First-principles data

HZO (space group Cmmm, no. 65) / DFT (PBEsol) / total energy with respect to the Pc structure 47.83 meV atom⁻¹
M'-lutetium tantalate (space group P2/c, no. 13) / MACE-MPA-0 (machine-learned potential) (remark: doubtful: it relaxed to a cell whose proportions differ from the given one's by over 8%) / total energy with respect to the Pc structure -22.26 meV atom⁻¹